DFT results

aqueous cleavage of the Si-N bond of SiF3-NHSiH3 (a cluster model of silicon nitride) by water (helped by acetic acid), 3 further explicit waters, etchant at 1 mol/L, an alternative to the lowest path found, associative path | ωB97M-V/C-PCM//B3LYP-D4 (remark: this method missed its lab check; rough, as a constrained structure stands in for a saddle; ωB97M-V's Si-N barriers are far below those from measured etch rates) | Gibbs free energy barrier at 25 °C (largest rise from the reactants or any preceding minimum) 39.5 kJ/mol
the aqueous cleavage of the Si-N bond of Si(CH3)2(NH2)-NHSiH3 (a cluster model of SiCN) by F⁻, 3 further explicit waters, etchant at 1 mol/L, associative path | PBE0-D3(BJ)/SMD//B3LYP-D4 (remark: this method missed its lab check; ωB97M-V's Si-N barriers are far below those from measured etch rates) | Gibbs free energy barrier at 25 °C (largest rise from the reactants or any preceding minimum) 93.9 kJ/mol | log10 of the Eyring rate constant per bond (s⁻¹) at 25 °C and 1 M etchant -3.6